{"formula": "reaction cyclo[CH2CHCHCHCHCH]* → C6H6* + H* on Al-terminated γ-TiAl(110)", "xc": "rev-vdW-DF2", "d(C–H) at the transition state for the bond being cleaved [angstrom]": 1.39, "transition-state imaginary-mode wavenumber with immobile slab atoms, sign dropped [cm-1]": 986, "total net Bader charge of the adsorbed species in the TS geometry [e]": -0.83, "ZPE difference between transition state and initial state [eV]": -0.16}
{"formula": "C", "sg": "Fd-3m", "case": "Ni on C's site, net spin 2 μB at charge 0 and 3 μB at charge -1", "xc": "r2SCAN", "remark": "the spin is unsure; such values missed their lab check", "structural relaxation energy of the q = 0 state from the atomic positions of the q = -1 state [eV]": 0.16, "HR factor, q = 0, starting at the q = -1 geometry": 3.2, "1D effective phonon energy ħΩ, charge 0, 0/-1 CCD [meV]": 49, "structural relaxation energy of the q = -1 state from the atomic positions of the q = 0 state [eV]": 0.18, "HR factor, q = -1, starting at the q = 0 geometry": 3.6, "1D effective phonon energy ħΩ, charge -1, 0/-1 CCD [meV]": 50}
{"formula": "reaction Ru(dmbd)(CO)3(g) + H2(g) → Ru(s) + 3 C2H4(g) + 3 CO(g)", "case": "dmbd: 2,3-dimethylbutadiene", "xc": "ωB97M(2) with measured sublimation enthalpies", "remark": "the same calculation in ωB97M-V missed its lab check", "ΔH_298K for the reaction [eV]": 3.52}
{"formula": "an O vacancy near the interface of amorphous HfO2 on amorphous InGaZnO4", "case": "2.0 Å into the amorphous InGaZnO4 from interface 2, total charge 0, reaction: the O vacancy + H2 → 2 H on its cations", "xc": "r²SCAN+rVV10 + transition-state theory with a kT/h prefactor", "remark": "one path at one site in one model; not checked against measurements", "log10 of the ZPE-corrected forward rate constant in s⁻¹ at 125 °C": 4.1, "log10 of the ZPE-corrected forward rate constant in s⁻¹ at 400 °C": 7.9, "decadic logarithm of the ZPVE-corrected rate constant of the reverse reaction in s⁻¹ at 125 °C": -0.3, "decadic logarithm of the ZPVE-corrected rate constant of the reverse reaction in s⁻¹ at 400 °C": 5.3}